Computed values

| crystal | space group | theory | result |
|---|---|---|---|
| Ca$_{3}$LaSn$_{12}$ | P4/mmm | r2SCAN | occupation n_5d per La atom 2.4; occupied La 5d band center relative to the Fermi level -2.93 eV; occupation n_4f per La atom 0.2; occupied La 4f band center relative to the Fermi level -1.34 eV; occupation n_5s per Sn atom 1.6; occupied Sn 5s band center relative to the Fermi level -6.98 eV |
| SrPdAgGa$_{2}$ | P4/nmm | r2SCAN | occupation n_4d per Pd atom 9.3; occupied Pd 4d band center relative to the Fermi level -3.36 eV; occupation n_4d per Ag atom 9.7; occupied Ag 4d band center relative to the Fermi level -5.32 eV; occupation n_4s per Ga atom 1.4; occupied Ga 4s band center relative to the Fermi level -6.24 eV |
| MgFe$_{3}$Ru$_{3}$P$_{4}$ | P$\bar{6}$m2 | r2SCAN | occupation n_3d per Fe atom 6.9; occupied Fe 3d band center relative to the Fermi level -2.48 eV; occupation n_4d per Ru atom 7.4; occupied Ru 4d band center relative to the Fermi level -3.08 eV; occupation n_3p per P atom 3.7; occupied P 3p band center relative to the Fermi level -5.23 eV |
| ordered Ba$_{0.75}$Sr$_{0.25}$Pt$_{2}$ | R3m | r2SCAN | occupation n_5p per Ba atom 5.9; occupied Ba 5p band center relative to the Fermi level -13.60 eV; occupation n_5d per Pt atom 9.2; occupied Pt 5d band center relative to the Fermi level -3.09 eV |
| Ca$_{3}$Ag$_{2}$Ge$_{4}$ | C2/m | r2SCAN | occupation n_4d per Ag atom 9.8; occupied Ag 4d band center relative to the Fermi level -5.20 eV; occupation n_4s per Ge atom 1.6; occupied Ge 4s band center relative to the Fermi level -8.51 eV; occupation n_4p per Ge atom 3.5; occupied Ge 4p band center relative to the Fermi level -2.52 eV |
| Mg2AgIn2 | Amm2 | r2SCAN | occupation n_4d per Ag atom 9.8; occupied Ag 4d band center relative to the Fermi level -5.37 eV; occupation n_5s per In atom 1.4; occupied In 5s band center relative to the Fermi level -5.60 eV; occupation n_5p per In atom 2.8; occupied In 5p band center relative to the Fermi level -3.07 eV |
| TiCoPdSn | I-4m2 | r2SCAN | occupation n_3d per Ti atom 2.9; occupied Ti 3d band center relative to the Fermi level -2.20 eV; occupation n_3d per Co atom 7.9; occupied Co 3d band center relative to the Fermi level -2.25 eV; occupation n_4d per Pd atom 9.3; occupied Pd 4d band center relative to the Fermi level -4.12 eV |
| Pd2SbTe2 | C2/m | r2SCAN | occupation n_5s per Te atom 1.9; occupied Te 5s band center relative to the Fermi level -11.54 eV; occupation n_5p per Te atom 4.1; occupied Te 5p band center relative to the Fermi level -3.33 eV |
| CaEu(CN$_{2}$)Cl$_{2}$ | Cm | r2SCAN | occupation n_2p per N atom 4.0; normalized first moment of the occupied N 2p projected density of states about the VBM -5.96 eV; occupation n_3p per Cl atom 5.6; normalized first moment of the occupied Cl 3p projected density of states about the VBM -5.75 eV |
| La$_{12}$Co$_{5}$Rh | C2/m | r2SCAN+rVV10 | occupation n_5d per La atom 2.2; occupied La 5d band center relative to the Fermi level -1.64 eV; occupation n_4f per La atom 0.2; occupied La 4f band center relative to the Fermi level -1.48 eV; occupation n_3d per Co atom 8.0; occupied Co 3d band center relative to the Fermi level -1.64 eV |
| Nb$_{2}$Te$_{2}$S | P2$_{1}$/m | r2SCAN | occupation n_3p per S atom 4.4; occupied S 3p band center relative to the Fermi level -4.12 eV |
| Pd$_{8}$BiSb$_{2}$ | P$\bar{1}$ | r2SCAN | occupation n_5s per Sb atom 1.5; occupied Sb 5s band center relative to the Fermi level -10.45 eV; occupation n_5p per Sb atom 3.2; occupied Sb 5p band center relative to the Fermi level -4.50 eV |